Simulation summary

compound & symmetry & method & result \\
\hline
PbCa$_{5}$S$_{6}$ & C2/m & r2SCAN & average net Bader charge per Ca atom 1.52 e; average net Bader charge per Pb atom 1.05 e; average net Bader charge per S atom -1.45 e \\
Ga$_{3}$Au$_{4}$MgLa$_{2}$ & P$\bar{4}$m2 & r2SCAN & CIELAB lightness 80; CIELAB a* (+ red, − green) -4; color parameter b* 14; CIELAB chroma C* 14 \\